DFT results

Q: What does r²SCAN give for the Vac_N–Vac_Si complex in β-Si3N4 (charge -1, on the N site with 3 Si at 1.73 Å and the N site with 3 Si at 1.73 to 1.74 Å) (remark: such values missed their lab check)?
A: The initial-state N 1s core-level binding energy shift relative to the pristine crystal for an atom 1.8 Å from the defect center is 0.64 eV, the initial-state N 1s core-level binding energy shift relative to the pristine crystal for an atom 2.2 Å from the defect center is -0.23 eV, the nitrogen 1s initial-state core-level shift (CLS) in binding energy with respect to the pristine crystal, for the one atom with the lower value among 2 inequivalent types 2.5 Å from the center of the defect is -2.83 eV, the initial-state chemical shift of the nitrogen 1s binding energy, referenced to the perfect lattice, for the atom with the higher value of 2 distinct kinds lying 2.5 Å from the centre of the defect is 0.00 eV, the initial-state N 1s core-level binding energy shift relative to the pristine crystal for an atom 2.6 Å from the defect center is -0.11 eV and the initial-state N 1s core-level binding energy shift relative to the pristine crystal for an atom 3.0 Å from the defect center is -0.58 eV.